Simulation summary

## amorphous Si3N4, surface groups: 4.3 NH2/nm² + 4.3 NH/nm², reaction Hthd → thd* + H* (by O-H scission, opening one of the surface's Si-N bonds; Hthd = 2,2,6,6-tetramethyl-3,5-heptanedione (enol)), 2.33 nm² of surface per supercell
r2SCAN+rVV10 results
remark: this method missed its lab check on barriers; its edge-sharing tetrahedra may be unusually reactive; one patch of a glass that a learned potential made; the slab has a lower form
activation energy from the adsorbed state: 0.50 eV
ΔETS (vs. separated reactants): -0.36 eV

## H interstitial in an amorphous Ga-Zn mixed oxide (Ga:Zn = 1:5 by moles of metal), N = 150 atoms, sample 6, EF − E_CBM = 0, with respect to ½H2
HISS results
remark: a learned potential made the glass; the activation energy is too high, to judge by measurements
sum of the lowest formation energy and the long-range migration barrier, charge +1: 0.82 eV

## amorphous Si40O40N18C10H14 cell representing SiOCN with 11 at.% H, one triplet O2 molecule, site of lowest insertion energy in one supercell, nearest atom of the unperturbed glass 2.92 Å from its center, tightest contact O–H 2.56 Å
r2SCAN on r2SCAN+rVV10 geometries results
remark: not checked against measurements; the glass is a bond-switching model; the search can miss sites where the gas takes an electron or reacts
incorporation energy relative to the isolated gas species (negative if bound): -0.12 eV

## hexagonal SiC (4H, P6₃mc) containing 3.8×10²⁰ N atoms/cm³ in place of 0.781% of the C atoms, uncharged dopants in a regular array, each on a hexagonal site next to 4 silicon atoms, r2SCAN lattice as before doping, 3m symmetry at the dopant, SOC ignored
DFT-r2SCAN results
remark: not checked against measurements; another form is close in energy, and other methods may prefer it
host-core-aligned shift of the valence band maximum (VBM) with doping: -0.016 eV
valence-band-edge spectral weight after doping: 99 %
proportion of the VBM wavefunction residing on N: 0.1 %
shift of the conduction band minimum on doping, referenced to the host atomic cores: -0.023 eV
spectral weight PKm(k) of the conduction band edge state: 92 %
N contribution to the conduction band minimum: 0.6 %

## H_i defect in amorphous In-Ga-Zn oxide, cation ratio In:Ga:Zn = 2:1:1, Ga–H–In bridge in charge state -1, Ga–H 1.76 Å, H–In 2.08 Å, min. H···O separation 2.53 Å
DFT-r2SCAN results
remark: a learned potential made the glass; this method's wavenumbers just missed their lab check
top harmonic frequency among the H vibrations: 1327 1/cm
Bader net charge on hydrogen: -0.51 e

## α-AlF3(01-12) with one added AlF3 unit, reaction Al* + F* + HBr(g) → AlBr* + HF(g) at the added Al atom (originally bonded to 5 F), 1.92 nm² cell
ωB97M-V//r2SCAN+rVV10 results
remark: not checked against measurements
reaction energy of the ligand's uptake: 0.32 eV

## gaseous BH2Br, 10 Pa mixed with 100 Pa of N2
unimolecular rate theory on ωB97M-V//PBE0-D3(BJ) results
remark: this method missed its lab check on main-group rates
decadic logarithm of the overall unimolecular decomposition rate by single-step reactions, in s⁻¹, at 100 °C: -41.2
decadic logarithm of the overall unimolecular decomposition rate by single-step reactions, in s⁻¹, at 200 °C: -30.1
decadic logarithm of the overall unimolecular decomposition rate by single-step reactions, in s⁻¹, at 300 °C: -22.9
decadic logarithm of the overall unimolecular decomposition rate by single-step reactions, in s⁻¹, at 400 °C: -17.8

## oxygen occupying an interior sulfur site in suspended monolayer TiS3
dielectric-dependent range-separated hybrid r2SCAN results
charge state with the lowest formation energy at midgap EF: 0.00 e
only stable defect charge: 0.00 e

## the reaction SiCl3CH3* → CH3* + SiCl3* on Si-terminated HfSi(210) (axes b < c < a)
r2SCAN+rVV10//rev-vdW-DF2 results
remark: not checked against measurements
energy of reaction with all species adsorbed separately: -0.55 eV

## bare Mo(110), surface Mo atom (bonded to 10 Mo, and to F of the adsorbate; level with the adsorbate-free surface's top heavy atom; one of 6 alike) beside reacted XeF2 (split into Xe (on Mo) and 2 × F (on Mo)), coverage 0.89 per nm²
RPBE ΔSCF on r2SCAN+rVV10 geometries results
remark: its lab check passed, but had no case like this; other products may be lower
Mo 3d5/2 core-level binding energy (CLBE, Fermi-level reference, aligned to one measured peak): 227.77 eV
Mo 3d5/2 binding energy shift relative to the substrate peak: -0.12 eV

## aqueous-phase, H2PO4⁻-mediated Si–N hydrolysis of the SiN_x cluster model Si(OH)3-NH2, 3 extra explicit H2O, [etchant] = 1 M, associative pathway
PBE0-D3(BJ)/SMD//B3LYP-D4 results
remark: this method missed its lab check; ωB97M-V's Si-N barriers are far below those from measured etch rates
ΔG‡ at 25 °C (maximum rise in G from the reactants or any prior minimum): 16.7 kJ/mol
log10 of the reaction rate per bond in 1/s from the Eyring equation at 25 °C with 1 M etchant: 9.9

## the reaction SiBr2Cl* → SiBrCl* + Br* on Si-terminated hexagonal MoSi2(10-11)
rev-vdW-DF2 results
remark: not checked against measurements; the surface itself rearranges
energy of reaction with all species adsorbed separately: -0.94 eV

## Ru (P63/mmc), Rh on Ru's site at the prismatic ⟨a⟩ edge dislocation, Burgers vector 1/3⟨11-20⟩, line along [0001], glide plane (1-100), one defect per 8.5 Å of line
DFT-PBEsol results
shortest interatomic distance to Rh at the core: 2.59 Å
Loewdin partial charge of the rhodium atom at the dislocation core: 0.13 e
distance of the lowest-energy site from the dislocation core centre: 1.6 Å
excess Voronoi cell volume at its preferred segregation site in the solute-free core: 21.2 %

## β-gallium(III) oxide, point defect Li(i)
DFT-r2SCAN results
Bader charge of the Li atom in charge state +1: 0.87 e

## diamond-cubic germanium (Fd-3m), point defect Ti(Ge), defect charge q = 0, n_def = 1 × 10^20 cm^-3, T = 300 K, RTA solution
r2SCAN + T-matrix and Boltzmann transport results
remark: this method missed its lab check
frequency below which phonons contribute 50% of κL: 1.1 THz
phonon MFP Λ at κ_cum/κL = 50%: 470 nm

## gaseous HfCp2H2, name: bis(cyclopentadienyl)dihydridohafnium
r2SCAN-D4//ωB97X-D3(BJ) results
remark: not checked against measurements
first vertical ionization energy: 8.52 eV
ionization energy (adiabatic, cation rearranged): 6.79 eV
EA_ad: 0.36 eV
vertical electron detachment energy of the anion: 0.46 eV